First-principles data

Task: estimate the r²SCAN result for Al4EuIrSi2 (P4/mmm).
Answer: principal component of the electric field gradient at the silicon site 0.93 ×10²¹ V/m²

Task: estimate the HSE result for Br8K2NpSn (P2/m).
Answer: calculated smallest direct gap 1.51 eV

Q: What does r²SCAN give for Sr2Au3Al6 (P-62m)?
A: The principal component of the electric field gradient at the gold site is -13.5 ×10²¹ V/m² and the asymmetry parameter of the electric field gradient at Au is 0.38.

Task: estimate the r²SCAN result for a neutral titanium vacancy defect in O10Sn2Ti3 (Cmm2) (2b site (0, 0.5, 0.09), under Ti-rich conditions).
Answer: formation enthalpy 13.94 eV

Q: What does r²SCAN+rVV10 give for monolayer SnSe/Ta(100) (remark: the sheet didn't stay whole)?
A: The interfacial separation d_int is 1.507 Å.

Task: estimate the r²SCAN with HSE06 band edges result for a nitrogen-on-silicon antisite defect in Ba5N6Si2 (P212121) (site 4a: 0.19 0.38 0.15).
Answer: (3-/1-) thermodynamic transition level below the conduction band edge 0.29 eV

Q: What does HSE give for an oxygen-on-fluorine antisite defect in tilasite (AsCaFMgO4)?
A: The (2+/3+) thermodynamic transition level above the valence band edge is 0.23 eV, the (2+/3+) thermodynamic transition level below the conduction band edge is 6.09 eV, the (1-/0) thermodynamic transition level above the valence band edge is 3.27 eV and the (1-/0) thermodynamic transition level below the conduction band edge is 3.05 eV.

Q: What does r²SCAN give for Sc2CoPt (P4/mmm)?
A: The principal component of the electric field gradient at the platinum site is -14.6 ×10²¹ V/m² and the asymmetry parameter of the electric field gradient at Pt is 0.00.

Task: estimate the r²SCAN + spin-orbit coupling result for Mg2Ni9Y (R-3m).
Answer: orbital moment of Y for a-axis magnetisation -0.004 μB

Task: estimate the r²SCAN + spin-orbit coupling result for Eu2GeI6 (P-31m).
Answer: orbital moment of Eu for c-axis magnetisation -0.011 μB, orbital moment of I for c-axis magnetisation 0.003 μB, orbital moment μ_L of Eu with magnetisation parallel to [1 −1 0] -0.010 μB and orbital moment μ_L of I with magnetisation parallel to [1 −1 0] 0.003 μB

Q: What does r²SCAN+rVV10 give for AgAl3As2Te2 (P-4m2)?
A: The root-mean-square displacement of silver along the c axis at 298 K is 0.145 Å, the rms vibrational amplitude of silver in a direction perpendicular to c at 298 K is 0.193 Å, the root-mean-square displacement of aluminum along the c axis at 298 K is 0.109 Å, the rms vibrational amplitude of aluminum in a direction perpendicular to c at 298 K is 0.103 Å, the root-mean-square displacement of arsenic along the c axis at 298 K is 0.103 Å and the rms vibrational amplitude of arsenic in a direction perpendicular to c at 298 K is 0.094 Å.

Task: estimate the r²SCAN result for the CoW–a-SiO2 interface (remark: a learned potential made the glass).
Answer: work of separation W_sep without relaxation 1.361 J/m²